Simulation summary

[r²SCAN] Sm2UO6 (No. 71): shortest U–O distance = 2.15 angstrom, shortest Sm–O distance = 2.38 angstrom